Simulation summary

crystal & system & functional & remark & result \\
\hline
Ni grown by thermal ALD on Ni(111) from Ni(dmap)2/N$_2$H$_4$ & doses: 10 Pa for 2 s then 100 Pa for 10 s, with 5 s purges, dmap: 1-dimethylamino-2-propoxide & a mean-field microkinetic model on optB88-vdW//rev-vdW-DF2 (worse than guessing on published processes) & this model missed its lab check; the model has no sink for the precursor's carbon, so any that stays limits growth; saturation is unsure, as dense layers rebuild the surface; no growth of Ni, with solid C favoured; that may be false, as this functional puts deposition too far uphill; not yet steady & net per-cycle Ni growth at 100 °C 0.010 atoms/nm² \\
thermal ALD of NiSi on Ni/Si-terminated NiSi(010) (axes b < a < c) from NiCl2, then SiH2I2 & doses: 10 Pa for 2 s then 100 Pa for 10 s, with 5 s purges & a mean-field microkinetic model on optB88-vdW//rev-vdW-DF2 (worse than guessing on published processes) & this model missed its lab check; growth may be false or begin too cold, as the functionals may put it too far downhill; growth from the precursor alone may be false; some by-products' volatility is assumed; saturation is unsure, as dense layers rebuild the surface; unlimited, CVD-like growth from an endless supply of gas, off the film's composition; the amount may depend on the film's assumed reach & net per-cycle Ni growth at 400 °C 37 atoms/nm²; net per-cycle Si growth at 400 °C 73 atoms/nm² \\